AgIrS2 (space group R3m)
functional: HISS
calculated energy gap: 2.0 eV

ordered Sc0.25Al0.75N (space group Amm2)
functional: DD-r²SCANH
calculated energy gap: 4.7 eV

Mo2GaC (space group P6_3/mmc), lattice parameters set to Hf2GaC values
functional: HSE06
calculated energy gap: 0.0 eV
measured: unstrained Mo2GaC (MAX phase, P63/mmc): band gap 0 eV (a metal, no gap)

NaBiSSe (space group R3m)
functional: DSH
calculated energy gap: 2.1 eV

Hf3PtSe8 (space group P-3m1), (0001) plane strained biaxially by +1.6%
functional: rVV10
calculated energy gap: 0.2 eV

L10 PdCd
functional: HSE06
calculated energy gap: 0.0 eV

wurtzite MgTe (space group P6_3mc), (0001) plane strained biaxially by -1.5%
functional: HSE12s
calculated energy gap: 3.4 eV
measured: unstrained MgTe (β, wurtzite, P63mc): band gap 3.49 eV (direct)

ordered Sr0.5Ca0.5Ag (space group Amm2)
functional: PBEsol
calculated energy gap: 0.0 eV

MgSnS2 (space group P6_3mc)
functional: PBE0
calculated energy gap: 2.3 eV

Ba4Zn2BiAsSb2 (space group Pm)
functional: HSE06
calculated energy gap: 0.7 eV

NaTlSeTe (space group I212121)
functional: MN12-SX
calculated energy gap: 1.4 eV

Mg2ZnO3 (space group Immm), [010]–[100] shear strain: +2.4%
functional: DD-RSH-CAM
calculated energy gap: 6.4 eV

Y2RhAgAl4 (space group Amm2)
functional: HSE06
calculated energy gap: 0.0 eV

TeSe2 (space group C2), +0.8% uniaxial strain along [010]
functional: rVV10
remark: doubtful: it relaxed to a cell whose proportions differ from the given one's by over 8%
calculated energy gap: 0.4 eV

Hg2Be2SSe3 (space group P3m1), lattice parameters set to Cd2Be2SSe3 values
functional: evGW@r²SCAN
calculated energy gap: 1.0 eV

SnZrSi2O7 (space group C2)
functional: LC-ωPBE
calculated energy gap: 9.1 eV